First-principles data

amorphous ternary oxide containing gallium and zinc in a mole ratio of 1 to 1, Ga atom (bonded to 4 O; 3.34 Å from the defect) at interstitial H (charge +1; as a hydroxyl; nearest metals Zn at 2.3 Å, Zn at 2.3 Å, Ga at 2.4 Å, Zn at 2.5 Å and Ga at 3.0 Å) by LAK on r²SCAN geometries (remark: such values missed their lab check; a learned potential made the glass; the sign means little, as η is near 1) => C_Q (e²qQ/h) of ⁷¹Ga 20.0 MHz
amorphous In-Ga-Zn-O (In:Ga:Zn = 1:4:1), Ga atom (bonded to 4 O at 1.82 to 1.86 Å) (the lower in coupling of 2 such), pristine structure from quench run 7 by r²SCAN with semicore states (remark: such values missed their lab check; a learned potential made the glass) => C_Q (e²qQ/h) of ⁷¹Ga 5.1 MHz
amorphous In-Ga-Zn-O (In:Ga:Zn = 3:1:1), Ga atom (neighbours O at 1.88, 1.96, 1.96 and 2.01 Å; H at 1.66 Å; nearest metal In at 2.95 Å; 1.66 Å from the defect) at an O vacancy with one H 2.8 Å away (charge -1; as H on metal; the missing O was bonded to 3 In and 1 Ga; the metals nearest to the vacant site are Ga at 1.4 Å, In at 2.0 Å, In at 2.5 Å, In at 3.6 Å and Ga at 3.9 Å) by HSE06 on r²SCAN geometries (remark: such values missed their lab check; a learned potential made the glass; metals trap two of the electrons, and in HSE06 such forms are almost never as stable as charge +1) => C_Q (e²qQ/h) of ⁷¹Ga 14.4 MHz, asymmetry ηQ of the quadrupole coupling tensor 0.27
amorphous ternary oxide containing gallium and zinc in a mole ratio of 1 to 2, Ga atom (bonded to 4 O; 3.92 Å from the defect) at an O vacancy with one H 3.9 Å away (charge -1; as H on metal; the missing O was bonded to 4 Zn; the metals nearest to the vacant site are Zn at 1.6 Å, Zn at 1.8 Å, Zn at 1.9 Å, Zn at 2.1 Å and Zn at 2.9 Å) by HSE06 on r²SCAN geometries (remark: such values missed their lab check; a learned potential made the glass; it may ionize in a larger cell; metals trap two of the electrons, and in HSE06 such forms are almost never as stable as charge +1) => C_Q (e²qQ/h) of ⁷¹Ga 18.0 MHz
amorphous In-Ga-Zn-O (In:Ga:Zn = 5:1:6), Ga atom (bonded to 5 O; 3.68 Å from the defect) at an O vacancy holding one H (charge +1; as H on metal; the missing O was bonded to 2 In and 2 Zn; nearest metals Zn at 2.0 Å, In at 2.1 Å, In at 2.1 Å, Ga at 3.7 Å and Ga at 3.7 Å) by HSE06 on r²SCAN geometries (remark: such values missed their lab check; a learned potential made the glass; includes a lasting rearrangement of the glass) => C_Q (e²qQ/h) of ⁷¹Ga 10.7 MHz
amorphous Ga-Zn oxide (Ga:Zn = 2:1), Ga atom (bonded to 4 O; 2.83 Å from the defect) at an O vacancy (charge +2; the missing O was bonded to 2 Ga and 1 Zn; nearest metals Zn at 1.9 Å, Ga at 2.5 Å, Ga at 2.8 Å, Ga at 2.8 Å and Ga at 3.2 Å) by LAK on r²SCAN geometries (remark: such values missed their lab check; a learned potential made the glass) => C_Q (e²qQ/h) of ⁷¹Ga -11.9 MHz
amorphous In-Ga oxide (In:Ga = 1:5), Ga atom (bonded to 4 O at 1.80 to 1.86 Å), defect-free, quenched sample 4 by LAK on r²SCAN geometries (remark: such values missed their lab check; a learned potential made the glass) => C_Q (e²qQ/h) of ⁷¹Ga -20.1 MHz
amorphous InGaZnO4 (cooled at 3 K/ps), Ga atom (bonded to 5 O; to 4 O without the defect; 2.50 Å from the defect) at an O vacancy (charge +2; the missing O was bonded to 2 In and 1 Ga; nearest metals In at 2.0 Å, Ga at 2.1 Å, Ga at 2.5 Å, In at 2.7 Å and Ga at 3.3 Å) by LAK on r²SCAN geometries (remark: such values missed their lab check; a learned potential made the glass; the sign means little, as η is near 1) => C_Q (e²qQ/h) of ⁷¹Ga 17.7 MHz
amorphous Ga2O3, Ga atom (bonded to 4 O at 1.83 to 1.92 Å) (the lower in coupling of 2 such), defect-free, quenched sample 6 by LAK on r²SCAN geometries (remark: such values missed their lab check; a learned potential made the glass; the sign means little, as η is near 1) => C_Q (e²qQ/h) of ⁷¹Ga -18.2 MHz
amorphous ternary oxide containing gallium and zinc in a mole ratio of 5 to 1, Ga atom (bonded to 5 O; 2.52 Å from the defect) at interstitial H (charge -1; as a hydroxyl; nearest metals Ga at 2.2 Å, Zn at 2.5 Å, Ga at 2.5 Å, Ga at 2.7 Å and Ga at 3.1 Å) by LAK on r²SCAN geometries (remark: such values missed their lab check; a learned potential made the glass; metals trap two of the electrons; includes a lasting rearrangement of the glass) => C_Q (e²qQ/h) of ⁷¹Ga -22.6 MHz
amorphous ternary oxide containing indium and gallium in a mole ratio of 1 to 1, Ga atom (bonded to 5 O; to 4 O without the defect; 3.98 Å from the defect) at an O vacancy (charge +2; the missing O was bonded to 1 In and 2 Ga; nearest metals In at 2.2 Å, Ga at 2.4 Å, Ga at 2.8 Å, In at 2.9 Å and In at 3.4 Å) by LAK on r²SCAN geometries (remark: such values missed their lab check; a learned potential made the glass; includes a lasting rearrangement of the glass) => C_Q (e²qQ/h) of ⁷¹Ga -19.4 MHz
amorphous ternary oxide containing indium and gallium in a mole ratio of 1 to 2, Ga atom (bonded to 5 O at 1.83 to 1.99 Å), pristine structure from quench run 6 by r²SCAN with semicore states (remark: such values missed their lab check; a learned potential made the glass; the sign means little, as η is near 1) => C_Q (e²qQ/h) of ⁷¹Ga 15.6 MHz